Computed values

r²SCAN gives Ga3PdZr3 (No. 12) a D(E_F) of 0.56 per eV per atom.